Simulation summary

* amorphous In-Ga oxide (In:Ga = 1:1), O atom (bonded to 2 In and 1 Ga; to 3 In and 1 Ga without the defect; 2.12 Å from the defect) at an O vacancy (charge +2; the missing O was bonded to 2 In and 1 Ga; nearest metals In at 2.1 Å, In at 2.7 Å, Ga at 3.0 Å, Ga at 3.1 Å and Ga at 3.2 Å): DFT-r2SCAN (remark: not checked against measurements; a learned potential made the glass; includes a lasting rearrangement of the glass; without the cell's charged background, about 0.2 eV higher per unit of positive charge; with the core hole its sign may differ) initial-state O 1s core-level binding energy shift relative to the O average in the defect-free film 0.02 eV, initial-state O 1s core-level binding energy shift relative to the same atom in the defect-free structure 0.00 eV
* amorphous SiO2 with 4.1 OH/nm², reaction O-H* + AlMe2(OiPr) → O-AlMe(OiPr)* + CH4 (AlMe2(OiPr) = isopropoxodimethylaluminium) at a full inhibitor layer of bis(dimethylamino)dimethylsilane (bound by SiMe2(NMe2)2 + H* → SiC4H12N* + C2H7N; 2.1 per nm²), 1.45 nm² surface unit cell: HSE06-D3(BJ)//r²SCAN+rVV10 (remark: not checked against measurements; one patch of a glass that a learned potential made; the slab has a lower form) transition-state level, with the zero of energy at the separated reactants -0.09 eV, transition-state energy relative to the adsorbed state 1.28 eV, transition-state energy difference between the inhibited and uninhibited surfaces (inhibited − uninhibited, each at its best site) 1.03 eV, reaction energy from the separated reactants to the adsorbed products -1.65 eV, reaction energy to the fully separated products, referenced to the separated reactants -1.71 eV
* AgLi2Ge (space group R-3m), r2SCAN-relaxed structure: HSE06 + Boltzmann transport with a constant mean free path (remark: the same calculation in r2SCAN missed its lab check; so anisotropic that a polycrystal's value can lie far from the mean) 295 K Hall concentration (unsigned, from the mean Hall coefficient) 1.54 ×10²² cm⁻³, Hall mobility at 295 K normalized to a 1 nm mean free path 1.75 cm2/V·s
* breithauptite (nickel antimonide) (space group P63/mmc): DFT-PBEsol (remark: not checked against measurements) ρλ along the a axis at constant λ 9.32 ×10⁻¹⁶ Ω m², ρλ along the c axis at constant λ 10.2 ×10⁻¹⁶ Ω m², direction-averaged ρ₀λ product (constant mean free path approximation) 9.59 ×10⁻¹⁶ Ω m²